First-principles data

PET-OMat-S (machine-learned potential) run on CuCo₄Ni₃ (space group P-4m2) finished: lowest optical phonon at the zone centre (negative if imaginary) = 147.3 cm⁻¹
PW91 run on ordered Si₀.₅Ge₀.₅ (space group Pmma), (100) in-plane biaxial strain of +2.4%, no out-of-plane cell relaxation finished: lowest optical phonon at the zone centre (negative if imaginary) = 104.3 cm⁻¹
Tersoff (force field) run on ordered Ge₀.₂₅Si₀.₇₅ (space group P3m1), -3% biaxial strain parallel to (0001) finished: lowest optical phonon at the zone centre (negative if imaginary) = 151.3 cm⁻¹
SevenNet-l3i5 (machine-learned potential) run on CuGa₅Se₈ (space group F-43m) finished: lowest optical phonon at the zone centre (negative if imaginary) = 24.56 cm⁻¹
MACE-MPA-0 (machine-learned potential) run on BAlPSb (space group P3m1) finished: lowest optical phonon at the zone centre (negative if imaginary) = 71.46 cm⁻¹
PET-OMat-S (machine-learned potential) run on Bi2RuFeO6 (space group R3) finished: lowest optical phonon at the zone centre (negative if imaginary) = 83.96 cm⁻¹
DFT-r2SCAN run on titanium orthosilicate (space group F-43m), 5 GPa finished: lowest optical phonon at the zone centre (negative if imaginary) = -124.6 cm⁻¹
MACE-MPA-0 (machine-learned potential) run on ordered Ba₀.₅Sr₀.₅HfO₃ (space group Pmm2) finished: lowest optical phonon at the zone centre (negative if imaginary) = -54.75 cm⁻¹
DFT-PBE run on Li3PS4 (space group I-42m), at 5 GPa finished: lowest optical phonon at the zone centre (negative if imaginary) = 83.45 cm⁻¹
PET-OMAD-S (machine-learned potential) run on TaSi₅Ge₆ (space group C2) finished: lowest optical phonon at the zone centre (negative if imaginary) = 59.53 cm⁻¹
MACE-MPA-0+D3(BJ) (machine-learned potential) run on ordered In₀.₅Ga₀.₅P (space group P3m1) finished: lowest optical phonon at the zone centre (negative if imaginary) = 46.07 cm⁻¹
rev-vdW-DF2 run on manganous chloride (space group R-3m), constrained to the NiCl₂ lattice finished: lowest optical phonon at the zone centre (negative if imaginary) = 151.6 cm⁻¹
DFT (LDA) run on GaBNSb (space group P-6m2) finished: lowest optical phonon at the zone centre (negative if imaginary) = -229.4 cm⁻¹
DFT-r2SCAN run on ordered Sn₀.₅Ge₀.₅Se₀.₅Te₀.₅ (space group Pmm2), +1.5% biaxial strain parallel to (001) finished: lowest optical phonon at the zone centre (negative if imaginary) = -40.07 cm⁻¹
DFT-PBE run on hafnium(IV) silicate (space group F-43m), (001) in-plane biaxial strain of +2%, no out-of-plane cell relaxation finished: lowest optical phonon at the zone centre (negative if imaginary) = 121.5 cm⁻¹, mean electronic relative permittivity = 2.243 [lab value: unstrained HfSiO4 (phase not stated): electronic permittivity = 3.8]
MACE-MPA-0 (machine-learned potential) run on LaTiTaNbO8 (space group P2) finished: lowest optical phonon at the zone centre (negative if imaginary) = -54.59 cm⁻¹
DFT-r2SCAN run on half-Heusler ZrPdSn finished: lowest optical phonon at the zone centre (negative if imaginary) = 173.3 cm⁻¹
DFT-PBEsol run on Cd₂ZnS₂Se (space group I-4m2), +0.5% biaxial strain parallel to (001) finished: lowest optical phonon at the zone centre (negative if imaginary) = 41.73 cm⁻¹
SevenNet-l3i5 (machine-learned potential) run on Y₂Sc₃BN₆ (space group P3m1) finished: lowest optical phonon at the zone centre (negative if imaginary) = -755.7 cm⁻¹
PET-OMAD-S (machine-learned potential) run on ordered Ta₀.₂₅Nb₀.₇₅Bi (space group Pmm2) finished: lowest optical phonon at the zone centre (negative if imaginary) = 35.75 cm⁻¹
DFT-r2SCAN run on ThHg₂ (space group P6₃/mmc) finished: lowest optical phonon at the zone centre (negative if imaginary) = 57.80 cm⁻¹
DFT-PBEsol run on orthorhombic magnesium silicon nitride, +1.2% biaxial strain parallel to (010) finished: lowest optical phonon at the zone centre (negative if imaginary) = 207.3 cm⁻¹, mean electronic relative permittivity = 4.440
SevenNet-l3i5 (machine-learned potential) run on AgHgAsTe₃ (space group Cc) finished: lowest optical phonon at the zone centre (negative if imaginary) = 19.94 cm⁻¹
DFT-PBE run on SnSiO4 (space group C2221), +2.4% uniaxial strain along [100], other dimensions held finished: lowest optical phonon at the zone centre (negative if imaginary) = 43.18 cm⁻¹, mean electronic relative permittivity = 2.676, long-wavelength refractive index (mean over directions) = 1.636
SevenNet-0+D3(BJ) (machine-learned potential) run on BaZrO₂I₂ (space group P4mm) finished: lowest optical phonon at the zone centre (negative if imaginary) = 43.63 cm⁻¹
DFT-PBEsol run on YLuSi₂O₇ (space group C2) finished: lowest optical phonon at the zone centre (negative if imaginary) = 99.64 cm⁻¹
GFN1-xTB (tight binding) run on LiAg₃I₄ (space group C2/m) finished: lowest optical phonon at the zone centre (negative if imaginary) = 38.70 cm⁻¹
optB88-vdW run on copper scandium oxide (space group R-3m), constrained to the CuInO₂ lattice finished: lowest optical phonon at the zone centre (negative if imaginary) = 124.5 cm⁻¹
optB88-vdW run on HfSiS (space group P4/nmm) finished: lowest optical phonon at the zone centre (negative if imaginary) = 88.12 cm⁻¹
PET-OMat-S (machine-learned potential) run on CuAu-type In₀.₅Ga₀.₅As finished: lowest optical phonon at the zone centre (negative if imaginary) = 53.26 cm⁻¹
MACE-MPA-0+D3(BJ) (machine-learned potential) run on AgInBr₂I₂ (space group P2/m) finished: lowest optical phonon at the zone centre (negative if imaginary) = 31.55 cm⁻¹
PET-MAD-S 1.6 (machine-learned potential) run on L10 TiGa (space group P4/mmm), +2.4% biaxial strain in the (001) plane, other dimensions held finished: lowest optical phonon at the zone centre (negative if imaginary) = 186.9 cm⁻¹